Computed values

formula; space group; case; functional; defect formation energy [eV]
NbHf₃C₂Si₂; No. 156; neutral Nb antisite on the Hf site (site 1 of 3), pure-element reservoirs, 32-atom supercell; PET-OMat-S (machine-learned potential); 0.58